We ran rev-vdW-DF2 on the band of the O-H stretch of hydrogen-bonded OH bonded to Si (one mode per cell) at the reacting site after the step Hf-O-H* + Ti(OMe)4 → Hf-O-Ti(OMe)3* + MeOH (earlier: HfCl4 binds at O-H and loses Cl as HCl, then H2O replaces the grafted group's Cl with OH, releasing HCl (three times)) on low-cristobalite SiO2(101) (single-silanol coverage: 4.9 nm⁻²) (cell covering 1.6 square nanometres) (remark: not checked against measurements; the product may have lower forms) and found that its IR intensity per cell with the field normal to the surface is 360 km/mol.